DFT results

The reaction [CH3S]* + HfCp(NMe2)3 → NMe2* + [CH3S]Hf(C5H5)(NMe2)2 (HfCp(NMe2)3 = (cyclopentadienyl)tris(dimethylamido)hafnium) at a full inhibitor layer of methanethiol (bound by MeSH → CH3S* + ½ H2; 8.1 per nm²), less one molecule per cell, on pristine W(110) (1.48 nm² cell, gas at 10 Pa) was studied in transition-state theory on optB88-vdW//r2SCAN+rVV10 (remark: not checked against measurements; from a constrained structure, not a true saddle; the final products' energy is unknown; the reference layer relaxed to a lower form; with estimated vibrations), where its log10(net TOF / s⁻¹) at 150 °C, without competing reactions equals -61.9, its log10(net TOF / s⁻¹) at 250 °C, without competing reactions equals -51.4 and its log10(net TOF / s⁻¹) at 350 °C, without competing reactions equals -44.3. An In atom (neighbours O at 2.09, 2.13, 2.24, 2.26, 2.27 and 2.29 Å; nearest metal Ga at 3.07 Å; 4.62 Å from the defect) at an O vacancy (charge +1; the missing O was bonded to 3 In; nearest metals In at 1.8 Å, In at 2.3 Å, In at 2.4 Å, Ga at 2.9 Å and Ga at 3.5 Å) in amorphous InGaZnO4 quenched at 3 K/ps was studied in r2SCAN (remark: not checked against measurements; a learned potential made the glass; it may ionize in a larger cell; this method's Ga and In couplings were 30 to 70% too small in two measured radicals; the isotropic part lacks core polarization; this form is never the stable one in HSE06), where its isotropic hyperfine parameter a for In-115 equals 143 MHz, its principal ¹¹⁵In hyperfine coupling constant of least magnitude equals 141 MHz, its principal value of A(¹¹⁵In) with the second-largest magnitude equals 141 MHz and its largest-magnitude principal value of the ¹¹⁵In hyperfine tensor equals 146 MHz.